At the HSE level, a lanthanum-on-hafnium substitution adjacent to the copper interstitial in monoclinic hafnium dioxide (charge -1, spin 1/2, about C1 symmetry, nucleus: Hf with 7 O at 2.08 to 2.25 Å and 1 Cu at 2.59 Å, 2.59 Å from the atom with the most spin) (remark: hardly checked against measurements for such a metal; this charge is never the stable one; the orbital term is left out, and may be large; the isotropic part lacks core polarization) shows an isotropic component of the ¹⁷⁷Hf hyperfine tensor of 16.9 MHz and an axial part (A∥ − A_iso)/2 of the ¹⁷⁷Hf hyperfine tensor of 6.39 MHz.